three-step thermal ALD of CoSi2 with CoCl2, SiCl4 and H2 pulses, in that order, on CoSi2(110) with mixed Co–Si termination, doses: 10 Pa for 2 s then 100 Pa for 10 s then 100 Pa for 10 s, with 5 s purges / a mean-field microkinetic model on r²SCAN+rVV10//rev-vdW-DF2 (worse than guessing on published processes) (remark: this model missed its lab check; growth may be false or begin too cold, as the functionals may put it too far downhill; growth from the precursor alone may be false; some by-products' volatility is assumed; self-limited growth, off the film's composition) / net per-cycle Co growth at 100 °C 2.6 atoms/nm² / net per-cycle Si growth at 100 °C 0.00 atoms/nm² / net per-cycle Co growth at 200 °C 1.5 atoms/nm² / net per-cycle Si growth at 200 °C 0.00 atoms/nm² / net per-cycle Co growth at 300 °C 0.40 atoms/nm² / net per-cycle Si growth at 300 °C 0.00 atoms/nm²
thermal ALD of Co on Co(0001) from Co(CH2CHCH2)(CO)3, then CH3OH, doses: 10 Pa for 2 s then 100 Pa for 10 s, with 5 s purges / a mean-field microkinetic model on r²SCAN+rVV10//rev-vdW-DF2 (worse than guessing on published processes) (remark: this model missed its lab check; the model has no sink for the precursor's carbon, so any that stays limits growth; saturation is unsure, as dense layers rebuild the surface; unlimited, CVD-like growth from an endless supply of gas, with solid C favoured; the precursor alone deposits more if its residues can form a compound) / net per-cycle Co growth at 300 °C 6.3 atoms/nm² / net per-cycle Co growth at 400 °C 17 atoms/nm²